First-principles data

Within r²SCAN molecular dynamics, the recoil ejection of OH from the surface of α-cristobalite SiO2(101) with 4.9 single silanols per nm² (recoil: 7.357 eV to whole OH, direction: outward normal, surface attachment: 1 O-Si bond, depth of group's O below highest atom: 0.18 Å, cell: 1.63 nm², temperature: 0 K, one trajectory) is found to have a max. displacement in the slab as the OH group gets clear of 1.37 Å. Within LC-ωPBE-D3(BJ)/SMD//B3LYP-D4, the aqueous cleavage of the Ge-Si bond of GeH(OH)2-SiH3 (a cluster model of SiGe) by OH⁻ (3 further explicit waters, etchant at 1 mol/L, associative path) (remark: this method missed its lab check) is found to have a Gibbs free energy of association of the separated reactants into the reactant complex at 25 °C of 21.2 kJ/mol, a Gibbs energy of activation for TS1 measured from the separated reactants (Ge-O formation and H transfer, 25 °C) of 35.4 kJ/mol, a Gibbs free energy at 25 °C of adduct intermediate Int1 referenced to the infinitely separated reactants of 33.1 kJ/mol, a ΔG‡(TS2) with respect to the separated reactants for Ge–Si bond scission at 25 °C of 97.9 kJ/mol, a Gibbs free energy of the second intermediate (bond cleaved, new group on the central atom) relative to the separated reactants at 25 °C of 86.2 kJ/mol and a Gibbs free energy of TS3 (H transfer) relative to the separated reactants at 25 °C of 92.8 kJ/mol. Within one-shot HSE06 on r²SCAN+rVV10 orbitals and geometries, a freestanding Ga2O3 membrane with (010) faces and 3 cation layers, taken from the β polymorph (C2/m) (12.2 x 3.0 x 5.8 Å reference cell for hkl, uncovered surfaces) (remark: not checked against measurements; the film left that phase as it relaxed, and what it became depends on the search; the k-mesh can miss a band edge) is found to have a mean IE of the two faces of 8.69 eV, a χ (mean of both faces) of 4.71 eV and a theoretical energy gap (counting any surface states) of 4.0 eV. the gas-phase ion-pair formation e⁻ + SiH2(NHtBu)2 → SiH(NHtBu)2⁺ + H⁻ + e⁻ was studied in B2GP-PLYP-D3(BJ)//ωB97X-D3(BJ) (remark: not checked against measurements), where its E_th (thermochemical, 0 K) equals 8.49 eV. Within transition-state theory on r²SCAN+rVV10, a single Co adatom on Os(0001) (remark: this method missed its lab check on barriers) is found to have a site-to-site jump frequency per path along the easiest direction at 25 °C of 1.3e+08 s⁻¹, a site-to-site jump frequency per path along the easiest direction at 100 °C of 9.9e+08 s⁻¹, a site-to-site jump frequency per path along the easiest direction at 250 °C of 9.9e+09 s⁻¹ and a site-to-site jump frequency per path along the easiest direction at 400 °C of 3.6e+10 s⁻¹. An N atom (bonded to 2 C and Sn; one of 2 alike) of intact adsorbed Sn(NMe2)4 on amorphous HfO2 with 6.7 OH per nm² (coverage 0.84 per nm²) was studied in r²SCAN on r²SCAN+rVV10 geometries (remark: one small patch, and a learned potential made the glass; at best metastable, as a reacted form is lower; a bond of the surface opens), where its net Bader charge of the nitrogen atom in the ground state equals -1.31 e, its atoms-in-molecules (AIM) charge on N with the core vacancy present and its charge counted equals -1.20 e, its ΔN_Bader of the adsorbate (core-hole state minus ground state, overestimates charge transfer) equals 0.12 and its spread of the N 1s initial-state shifts across like atoms (highest minus lowest) equals 0.10 eV. A Si atom (bonded to 3 O at 1.63 to 1.64 Å and 1 Si at 2.42 Å; 1.4 Å from the defect's centre; 3.9 Å into the amorphous SiO2 from the interface) at an O vacancy (charge 0; 3.1 Å into the amorphous SiO2 from the interface) in a stack of SiO2/Si(001) was studied in PBEsol ΔSCF on HSE06 geometries (remark: atoms' shifts narrowly missed their lab check; one small model of the interface; the frozen core made Si's shifts 12% too large in test molecules), where its Si 2p chemical shift relative to the same atom in the absence of the defect equals -0.66 eV, its Si 2p core-level shift in the initial-state approximation, with respect to the same atom in the absence of the defect equals -0.13 eV and its final-state (screening) contribution to the Si 2p binding energy shift relative to the same atom in the defect-free structure equals -0.53 eV. the aqueous cleavage of the Ge-H bond of Ge(SiH3)F2-H (a cluster model of SiGe) by HF (3 further explicit waters, etchant at 1 mol/L, associative path) was studied in ωB97M-V/C-PCM//B3LYP-D4 (remark: this method missed its lab check; the change with temperature is unreliable; ωB97M-V's barriers for Ge and SiGe are far above those from measured etch rates), where its log10(k_Eyring/s⁻¹) per bond at 80 °C with 1 mol/L etchant equals -6.2. Within ωB97X-D3(BJ), gaseous SiH2FI (name: fluoroiodosilane) is found to have a q_Hirshfeld(Si) of 0.38 e, a q_Hirshfeld per H atom of -0.06 e, a q_Hirshfeld(F) of -0.20 e and a q_Hirshfeld(I) of -0.06 e. Within scalar-relativistic r²SCAN, the chlorine–tungsten neutral-atom pair in isolation (lowest state found, positive when the dipole vector (− to +) points toward W) is found to have a net electric dipole at a pair distance of 1.3 Å of -0.07 D, a net electric dipole at a pair distance of 1.4 Å of 0.12 D, a net electric dipole at a pair distance of 1.5 Å of 0.23 D, a net electric dipole at a pair distance of 1.6 Å of 0.23 D, a net electric dipole at a pair distance of 1.8 Å of 0.81 D and a net electric dipole at a pair distance of 2 Å of 1.59 D. cation-codoped polar orthorhombic Hf0.5Zr0.5O2 containing Lu (12.5% of cation sites) and Ta (12.5% of cation sites) (zero stress, single Hf12Zr12Lu4Ta4O64 SQS, homogeneous polarization switching via Pbcm, O ions crossing the cation planes) was studied in LDA (remark: the same calculation in r2SCAN+rVV10 missed its lab check; real films switch at far lower fields), where its theoretical intrinsic coercivity from the steepest slope of the polarization-reversal path, forward equals 17.3 MV/cm and its intrinsic E_c from the steepest slope of the path (backward) equals 18.3 MV/cm. Within PBEsol, an isolated Ru adatom on a pseudomorphic Ag monolayer on W(110) (remark: not checked against measurements; the clean slab's structure differs between functionals; the added element's arrangement is assumed) is found to have an adatom migration barrier for hopping in the most favourable direction of 0.379 eV and an exchange-mechanism migration barrier of the adatom at the surface of 0.837 eV. Intact adsorbed SiMe3Cl on adsorbate-free cubic-phase TaN(100) with structural distortion (surface coverage 0.65 nm⁻²) was studied in r²SCAN on r²SCAN+rVV10 geometries (remark: the thin slab distorts; the surface is metastable, as it has a lower form; at best metastable, as a reacted form is lower), where its Φ (with adsorbate) equals 2.56 eV. An O atom (bonded to 3 In and 1 Zn; 3.13 Å from the defect) at an O vacancy holding one H (charge -1; as H on metal; the missing O was bonded to 1 In and 2 Ga; nearest metals Ga at 1.5 Å, Ga at 1.7 Å, In at 2.7 Å, Zn at 3.1 Å and In at 3.5 Å) in amorphous 1:3:2 indium-gallium-zinc oxide was studied in r2SCAN (remark: such values missed their lab check; a learned potential made the glass; metals trap two of the electrons, and in HSE06 such forms are almost never as stable as charge +1), where its ¹⁷O quadrupole coupling constant (C_Q) equals -1.90 MHz and its asymmetry η_Q of the quadrupole coupling tensor equals 0.48. Within ωB97M-V/SMD//B3LYP-D4, the aqueous reaction H2O2 + Si(GeH3)3(OSiH3) → H2O + Si(GeH3)2(OGeH3)(OSiH3) (undissociated molecules at 1 mol/L in pure water, no explicit solvent) (remark: checked against only a few measurements) is found to have a free energy of reaction ΔG_r (T = 25 °C) of -446.8 kJ/mol and an electronic reaction energy ΔE of -461.1 kJ/mol. substitutional W on Al sites at the θ-CuAl2 (101)[010] symmetric tilt boundary (solute concentration per unit boundary area: 1.08 nm⁻²) was studied in r2SCAN (remark: a lower structure of the clean boundary exists), where its minimum W–Al separation equals 2.62 Å, its minimum W–Cu separation equals 2.78 Å and its Δδ_n (normal expansion, relative to clean GB) equals -0.01 Å. An In atom (neighbours O at 2.10, 2.17, 2.17, 2.25, 2.28 and 2.38 Å; nearest metal Ga at 3.05 Å; 4.31 Å from the defect) at an O vacancy (charge +1; the missing O was bonded to 1 In and 2 Ga; nearest metals Ga at 1.6 Å, Ga at 2.8 Å, In at 2.8 Å, In at 2.9 Å and Zn at 3.2 Å) in amorphous In-Ga-Zn oxide (In:Ga:Zn = 1:2:1) was studied in HSE06 on r²SCAN geometries (remark: not checked against measurements; a learned potential made the glass; this method's Ga and In couplings were 30 to 70% too small in two measured radicals; the isotropic part lacks core polarization; this form is never the stable one in HSE06), where its A_iso(¹¹⁵In) equals 110 MHz, its smallest-magnitude principal value of the ¹¹⁵In hyperfine tensor equals 109 MHz, its intermediate-magnitude principal value of the ¹¹⁵In hyperfine tensor equals 109 MHz and its largest-magnitude eigenvalue of the In-115 hyperfine matrix equals 112 MHz. RuO adsorbed on Ru(10-11) was studied in optB88-vdW//rev-vdW-DF2 (remark: the same calculation in rev-vdW-DF2 missed its lab check), where its formation energy w.r.t. Ru(s) + H2O(g) + H2(g) equals 0.29 eV. the 180° domain wall on (010) in polar orthorhombic (Pca21) Hf0.5Zr0.5O2 (with the tetragonal pattern reversed and the polar layers shifted by half a cell, cations ordered in planes that alternate along c, at -2% biaxial strain across the polar axis) was studied in LDA on r²SCAN+rVV10 geometries (remark: not checked against measurements), where its domain wall energy per unit area equals 322.8 mJ/m² and its coherent domain-wall motion barrier per step, with O kept in its cation tetrahedron equals 235.0 mJ/m². RuO4 adsorbed on a full inhibitor layer of acetylacetone (enol) (bound by Hacac → C5H7O2* + ½ H2; 2.7 per nm²) on bare copper(111) (surface cell area 1.48 nm²) was studied in transition-state theory on optB88-vdW//r²SCAN+rVV10 (remark: not checked against measurements; the inhibitors move aside, over an unknown barrier; with estimated vibrations), where its Arrhenius E_a for molecular desorption at 250 °C equals 3.14 eV, its log10 of the rate coefficient for molecular desorption in s⁻¹ at 150 °C equals -20.4, its log10 of the rate coefficient for molecular desorption in s⁻¹ at 250 °C equals -13.2 and its log10 of the rate coefficient for molecular desorption in s⁻¹ at 350 °C equals -8.4. An O atom (bonded to 2 In and 1 Ga at 1.82 to 2.09 Å) in amorphous InGaZnO4 with a low mass density of 5.24 g cm⁻³ (no defects, quench #8) was studied in HSE06 on r²SCAN geometries (remark: such values missed their lab check; a learned potential made the glass), where its ¹⁷O quadrupole coupling constant (C_Q) equals 5.99 MHz. Within ωB97M-V//r²SCAN+rVV10 with a CCSD(T) cluster correction, the etch step (*Si)2(*SiH)SiH + NH3(g) → (*Si)(*SiH)SiH(NH2) + *SiH (NH3 breaking the Si-Si back bond) on (2×1) Si(100) with H on every dimer atom, one each (1.18 nm² supercell) (remark: not checked against measurements) is found to have an E_ads before reaction (negative = bound) of -0.28 eV and a reaction energy from the separated reactants to the product of 0.32 eV. A self-supporting film (orientation (110), thickness 0.63 nm) of ruthenium aluminide (space group Pm-3m, no. 221) (3 atomic layers thick, top surface covered by an ordered oxygen overlayer at 7.9 atoms nm⁻²) was studied in PBEsol on rescaled r²SCAN geometries (remark: this method missed its lab check on elements' work functions), where its (Φ_top + Φ_bottom)/2 equals 5.35 eV. Within optB88-vdW//rev-vdW-DF2, the CH3CH2CH3 adsorbate on Ir(111) (remark: the same calculation in rev-vdW-DF2 missed its lab check) is found to have an adsorption energy, with more negative values meaning stronger binding of -0.49 eV and a formation energy relative to CH4(g) and H2(g) of 0.85 eV.